According to rev-vdW-DF2, the adsorption system SiH3OC(CH3)(CHC(CH3)(O)) on nickel (111) (remark: a lower, chelated state may have been missed; some starts fell apart, so it may be short-lived) has a shortest O-Ni distance (adsorbate O, surface Ni) of 1.94 Å, a maximum C-C bond length within the adsorbate of 1.50 Å, a maximum C-O bond length within the adsorbate of 1.35 Å, an oxygen–silicon bond length in the adsorbate of 1.68 Å and a maximum Si-H bond length within the adsorbate of 1.49 Å.